First-principles data

| formula | symmetry | case | method | remark | result |
|---|---|---|---|---|---|
| Rb₂MnS₂ | Ibam, No. 72 | neutral S vacancy (V(S)), 30-atom supercell, referenced to the pure elements | r2SCAN+rVV10 | not the ground state; doubtful: it includes the strain energy of another functional's geometry | defect formation enthalpy ΔHf 4.7 eV |
| Sr₅Si₂Se | P4/mmm, No. 123 | - | DFT (PBEsol) | - | length of lattice vector a 4.626 angstrom; unit-cell edge length c 12.17 angstrom |